Computed values

Na4MoSe5 [P1] by r2SCAN -> ΔHf -0.95 eV/atom
MgGa2SnO6 [Pna21] by r2SCAN -> ΔHf -2.19 eV/atom
GeRu₂O₅ [P2₁/c] by r2SCAN -> total magnetic moment per atom 0.00 μB per atom
MgMoF₈ [P3̄] by r²SCAN+rVV10 -> V/N 13.8 A^3/atom